Simulation summary

r²SCAN gives HfRhPtZn (I-4m2) an ab-plane electron-phonon resistivity at 300 K of 32.45 uOhm cm, a phonon contribution to the c-axis resistivity at 300 K of 3.612 uOhm cm, an electron-phonon coupling strength λ of 0.208 and an electron mean free path λ (300 K) of 15.33 nm.
CAM-B3LYP gives chalcopyrite CuBSe2 (uniaxial [001] strain of -3%) a theoretical E_gap of 5.1 eV.
HSE06 gives InGa2AlP4 (P-4m2) (+1% biaxial strain in the (001) plane) a theoretical min. direct gap of 2.151 eV.
rVV10 gives PtCl3I (C2/m) (+1.2% biaxial strain parallel to (001)) an energy relative to the unstrained structure of 1.248 meV/atom and a ⟨σ_∥⟩ (tension positive) of 0.626 GPa.
HSE06 gives TaNbV3 (Cm) (at p = 12 GPa) a theoretical E_gap of 0.0 eV.
GFN1-xTB (tight binding) gives Pb4MgTeSe4 (I4/m) (constrained to the Pb4CdTeSe4 lattice) (remark: without LO-TO splitting) a highest-frequency Γ mode without LO–TO splitting of 177 cm^-1.
HSE06+D3(BJ) gives N3SO2F (Cc) (at p = 1.5 GPa) a theoretical E_gap of 6.2 eV.
As measured, GaP0.2As0.8 (alloy, F-43m) has a band gap of 1.65 eV (300 K, direct, electroreflectance). GGA-PBEsol gives ordered GaP0.2As0.8 (R3m) a theoretical min. direct gap of 0.618 eV.
PET-OMAD-S (machine-learned potential) gives Sn2CN4 (Aea2) a ΔE_f of 0.2 eV/atom.
HSE06 predicts that Fr2MoOI5 (I4mm) (-1.5% uniaxial strain along [110]) (remark: not the ground state) has a maximum site-projected spin moment of 0.473 μ_B, an energy relative to the unstrained structure of 0.237 meV/atom and a uniaxial stress (tension positive) of -0.115 GPa.
PET-OMat-S (machine-learned potential) gives GaAlB2N4 (Pm) (remark: without LO-TO splitting) a highest-frequency Γ mode without LO–TO splitting of 997 cm^-1.
PET-OMat-S (machine-learned potential) predicts that Mn2YBiO6 (R3) (on the lattice of Mg2YBiO6) (remark: without LO-TO splitting) has a highest-frequency Γ mode without LO–TO splitting of 495 cm^-1.
SOGGA predicts that Hf4CN2 (I-4m2) has a volume of 13 Å^3/atom.
GGA-PBEsol predicts that ordered In0.25Al0.5Ga0.25As0.5Sb0.5 (Pm) (-0.75% biaxial strain parallel to (010)) (remark: without LO-TO splitting) has a highest-frequency Γ mode without LO–TO splitting of 356 cm^-1.
PBEsol+U gives AlVO4 (F-43m) (remark: without LO-TO splitting) a highest-frequency Γ mode without LO–TO splitting of 1023 cm^-1.
LDA gives YIn2GaN4 (P3m1) a theoretical E_gap of 0.7 eV.
GGA-PBEsol gives MgCdPbZnSe4 (I-4) (+2% uniaxial strain along [110], other dimensions held) an energy relative to the unstrained structure of 1.988 meV/atom and a uniaxial stress (tension positive) of 1.122 GPa.
GGA-PBEsol gives Cs2Al2P2S (C2/m) (+2% biaxial strain in the (001) plane) a theoretical E_gap of 1.7 eV.
r²SCAN predicts that MgCdSSe (Pmm2) (at 1 GPa) has a volume of 25 Å^3/atom.
HSE06 predicts that Be2Zn3S2Se3 (R3m) has a theoretical E_gap of 3.2 eV.
HSE06 predicts that ScMnPb (P63/mmc) has a N(E) within ~0.2 eV of E_F of 0.634 states/eV per atom, a spin polarisation in the vicinity of the Fermi level of -43.11 % and a maximum site-projected spin moment of 4.499 μ_B.
r²SCAN predicts that W2TaAl3 (Cmmm) has a ΔE_f of -0.1 eV/atom.
HSE06 predicts that TiRh2NiB (P4/mmm) has a total magnetic moment per atom of 0.2 μB/atom.
PET-OMat-S (machine-learned potential) gives Ca2Mg3Pd2 (C2/m) a lowest optical phonon frequency at Γ (imaginary shown as negative) of 70.95 cm^-1.
r²SCAN+D3(BJ) predicts that TaNbAu3 (Cmcm) has a volume of 17 Å^3/atom.
r²SCAN gives ZrMoN (P4/nmm) (at p = 12 GPa) a lowest optical phonon frequency at Γ (imaginary shown as negative) of 141.9 cm^-1.
r²SCAN gives CaRu2GeAs (I4mm) (+0.5% biaxial strain in the (100) plane) (remark: without LO-TO splitting) a highest-frequency Γ mode without LO–TO splitting of 282 cm^-1.
WC gives LaAg4In (Cmmm) a N(E) within ~0.2 eV of E_F of 0.499 states/eV per atom.
mBEEF predicts that HgF (I4/mmm) (at 8 GPa) has a theoretical E_gap of 0.9 eV.
GGA-PBEsol predicts that ScGa2AlO6 (R-3) has a m_e* of 0.39 m_e.
r²SCAN predicts that RhPt2Zn (Cmmm) has a lattice parameter a of 5.515 Å, a cell length b of 7.595 Å, a c lattice constant of 2.742 Å, a theoretical density of 16.15 g/cm^3, a nearest-neighbor distance averaged over all atoms of 2.718 Å and a d_min(Zn–first shell) of 2.718 Å.
v2-sregTM predicts that CaMg5Se6 (C2/m) (at p = 4 GPa) has a theoretical min. direct gap of 3.034 eV.